SrRh2As2 (P4/nmm, tetragonal)
functional: r2SCAN
volume: 18.8 Å³/atom

GdNi2Ga3 (P6/mmm, hexagonal)
functional: r2SCAN
states at the Fermi level per eV per atom of its element (Gd 5d): 0.57
states at the Fermi level per eV per atom of its element (Gd 4f): 0.038
states at the Fermi level per eV per atom of its element (Ni 3d): 0.59
states at the Fermi level per eV per atom of its element (Ga 4s): 0.023
states at the Fermi level per eV per atom of its element (Ga 4p): 0.30

ditantalum silicide (Pnma, orthorhombic)
functional: r2SCAN
plasma frequency: 3.52 eV
rms Fermi velocity: 5.03 ×10⁵ m/s
resistivity times mean free path: 20.9 ×10⁻¹⁶ Ω m²
lowest plasma frequency: 2.97 eV
highest plasma frequency: 3.84 eV
resistivity times mean free path along best axis: 17.4 ×10⁻¹⁶ Ω m²

MnIr5Al6 (Cmmm)
functional: r2SCAN
volume: 13.2 Å³/atom

ZrInAl (I41/amd)
functional: r2SCAN
states at the Fermi level: 0.26 per eV per atom

Ca5Mg4Ga (P4/mmm, tetragonal)
functional: r2SCAN
absorption of a small sphere in water (400 to 700 nm): 33 μm²/μm³
absorption of a small sphere in water (700 to 1350 nm): 6.9 μm²/μm³

Hf2MnCo3 (P6_3/mmc, hexagonal)
functional: r2SCAN
states at Fermi level with spin-orbit coupling: 0.80 per eV per atom
cohesive energy with spin-orbit coupling: 5.13 eV/atom

SmPdP (P6_3/mmc, hexagonal)
functional: r2SCAN
plasma frequency: 2.81 eV
rms Fermi velocity: 4.43 ×10⁵ m/s
resistivity times mean free path: 32.6 ×10⁻¹⁶ Ω m²
lowest plasma frequency: 1.70 eV
highest plasma frequency: 3.22 eV
resistivity times mean free path along best axis: 26.2 ×10⁻¹⁶ Ω m²

CaLaRhGe2 (C2/m)
functional: r2SCAN
unscreened plasma energy of free electrons: 2.37 eV
least unscreened plasma energy over polarisations: 1.19 eV
lowest plasmon: 13.83 eV
sunlight absorbed by an opaque piece: 50 %
daylight through a 10 nm film: 32 %
width of hyperbolic range: 0.00 eV

Y2Au3Ga5 (Cmc2_1, orthorhombic)
functional: r2SCAN
resistivity times mean free path along worst axis: 63.9 ×10⁻¹⁶ Ω m²

BaMg2AgAu4 (R-3m, rhombohedral)
functional: r2SCAN
interband ε2 (0.5 eV): 34
interband ε2 (0.75 eV): 33
interband ε2 (1 eV): 37
interband ε2 (1.25 eV): 39
interband ε2 (1.5 eV): 35
interband ε2 (2 eV): 21

TlCuCoCl6 (P1)
functional: r2SCAN+U+rVV10 shifted to the HSE06 gap
refractive index at 589 nm (at 27° from b): 2.00
refractive index at 589 nm (at 44° from c): 1.99
refractive index at 589 nm (at 20° from a): 2.14